First-principles data

When randomly distributed C interstitials in CoSi<sub>2</sub> (space group Fm-3m, no. 225) (2.9 per 100 lattice sites, begun on the site that a learned potential chose) is calculated with LDA on PBEsol geometries (remark: the interstitials may not be on their most stable site; not fully relaxed), the energy difference per interstitial atom for the alternative start near sites of Co, those atoms displaced between the sites is -0.23 eV and the energy change per interstitial when started instead from the DFT-search site is -0.09 eV.